DFT results

- MnB₂O₄ [C2/c]: r²SCAN+U phonon cutoff frequency 1223 cm⁻¹, highest longitudinal-optic mode frequency at the Brillouin zone centre 1222 cm⁻¹, ⟨ωph⟩ 592 cm⁻¹, Debye temp. (from avg. phonon frequency) 1137 K, maximum phonon gap width Δω_max 0 cm⁻¹, vibrational zero-point energy 110.2 meV atom⁻¹
- β-silver metavanadate [Cm]: r2SCAN meta-GGA low-frequency dielectric constant 16
- YAsP₄ [P2₁/m]: r2SCAN meta-GGA √⟨u_a²⟩ of Y at 298 K 0.089 Å, root-mean-square displacement of yttrium atoms along b at 298 K 0.079 Å, rms displacement of Y along c at 298 K 0.075 Å, √⟨u_a²⟩ of As at 298 K 0.089 Å, root-mean-square displacement of arsenic atoms along b at 298 K 0.083 Å, rms displacement of As along c at 298 K 0.084 Å
- ilmenite-type magnesium metatitanate, hole transport: HSE06 + SOC Seebeck coefficient (1e+18 cm⁻³ doping, 900 K) 899 μV/K, Seebeck coefficient (1e+19 cm⁻³ doping, 900 K) 701 μV/K, Seebeck coefficient (1e+20 cm⁻³ doping, 900 K) 502 μV/K, Seebeck coefficient (1e+21 cm⁻³ doping, 900 K) 304 μV/K
- InS [R3m], holes: HSE06 + SOC max. power factor/τ (T = 300 K) 6.6 ×10¹⁰ W/(m K² s), max. power factor/τ (T = 600 K) 16 ×10¹⁰ W/(m K² s), max. power factor/τ (T = 900 K) 26 ×10¹⁰ W/(m K² s)
- Sr₄AsNTe [Cmcm], electrons in the conduction band: r²SCAN + SOC (remark: The undoped crystal's own electrons and holes change the coefficient by 10 μV/K or more up to 10¹⁸ per cm³ at 900 K, and the second set's often at heavier doping and lower temperature too. Those values hang on the gap, and on giving electrons and holes the same relaxation time. r2SCAN usually makes a gap too narrow. HSE06 gives these bands a gap of 1.13 eV) Seebeck coefficient (1e+18 cm⁻³ doping, 600 K) -458 μV/K, Seebeck coefficient (1e+19 cm⁻³ doping, 600 K) -268 μV/K, Seebeck coefficient (1e+20 cm⁻³ doping, 600 K) -105 μV/K
- MgSeO4 [Cmcm]: r2SCAN meta-GGA electronic dielectric constant 2.81, ionic dielectric constant 4.00, n 1.68, optical birefringence 0.029, R (below Eg) 0.064, high-frequency polarizability α∞ 6.52 Å³ per formula unit
- Sr₂MnSbO₆ [I4/m], at 300 K: r²SCAN+U lattice thermal conductivity 4.4 W/m·K, lattice thermal conductivity κl in the absence of isotopic disorder 4.4 W/m·K, lattice thermal conductivity including grain-boundary scattering (100 nm grains) 3.3 W/m·K, lattice component of thermal diffusivity 1.7 mm²/s, CV/V 2.66 MJ/(m³ K), heat-capacity-weighted phonon–phonon linewidth in per cent of frequency 3.0
- CdSe (cadmium selenide) [R3m]: r²SCAN and r²SCAN+rVV10 low-frequency dielectric constant 10 [experiment: CdSe (P63mc): static permittivity 10.2 (300 K, for longitudinal acoustic mode)]
- Sr₂PdO₃ [Immm], electrons in the conduction band: r²SCAN + SOC (remark: The undoped crystal's own electrons and holes change the coefficient by 10 μV/K or more up to 10¹⁹ per cm³ at 600 K and up to 10²⁰ at 900 K, and the second set's often at heavier doping and lower temperature too. Those values hang on the gap, and on giving electrons and holes the same relaxation time. r2SCAN usually makes a gap too narrow. HSE06 gives these bands a gap of 2.03 eV) max. power factor/τ (T = 300 K) 26 ×10¹⁰ W/(m K² s), max. power factor/τ (T = 600 K) 51 ×10¹⁰ W/(m K² s), max. power factor/τ (T = 900 K) 73 ×10¹⁰ W/(m K² s)
- VOF₃ (vanadium(V) oxyfluoride) [P2₁/c], electrons in the conduction band: r²SCAN + SOC (remark: The electrons are so heavy that they may hop rather than move in bands, which the calculation assumes) Seebeck coefficient (1e+18 cm⁻³ doping, 300 K) -801 μV/K, Seebeck coefficient (1e+19 cm⁻³ doping, 300 K) -602 μV/K, Seebeck coefficient (1e+20 cm⁻³ doping, 300 K) -404 μV/K, Seebeck coefficient (1e+21 cm⁻³ doping, 300 K) -205 μV/K
- Al₁₀Si₂O₁₉ [Pm], hole transport: r²SCAN + SOC (remark: The holes are so heavy that they may hop rather than move in bands, which the calculation assumes) Seebeck coefficient (1e+18 cm⁻³ doping, 600 K) 797 μV/K, Seebeck coefficient (1e+19 cm⁻³ doping, 600 K) 599 μV/K, Seebeck coefficient (1e+20 cm⁻³ doping, 600 K) 399 μV/K, Seebeck coefficient (1e+21 cm⁻³ doping, 600 K) 191 μV/K
- γ-Sr₂GeSe₄: r²SCAN and r²SCAN+rVV10 (remark: signs depend on the cell's orientation) electronic contribution to the electro-optic coefficient r42 3.31 pm/V, electronic contribution to the electro-optic coefficient r23 3.54 pm/V, electronic contribution to the electro-optic coefficient r51 -2.70 pm/V, electronic contribution to the electro-optic coefficient r13 -2.80 pm/V, electronic contribution to the electro-optic coefficient r33 1.15 pm/V
- Y₂ScN₃ [P3̄m1]: HSE06 + SOC σ/τ at zero doping and T = 600 K 0.00056 ×10¹⁸ per Ω m s, σ/τ at zero doping and T = 900 K 0.026 ×10¹⁸ per Ω m s
- Hf3TiO8 [P-1]: r2SCAN meta-GGA average linear thermal expansion coefficient at 300 K 8.8 ppm/K, mode-averaged Grüneisen parameter ⟨γ⟩ at T = 300 K 1.65, rate of pressure rise with temperature at constant volume at 300 K 4.6 MPa/K, zero-point lattice expansion ΔV/V 0.67 % of volume, 300 K volume 11.26 Å³/atom, density at 300 K 8.74 g/cm3
- (NH₄)₂VOF₄ [Pna2₁]: r²SCAN+U+rVV10 and HSE06 maximum clamped-film piezoelectric constant e31,f 0.13 C/m2, maximum energy harvesting figure of merit 0.23 GPa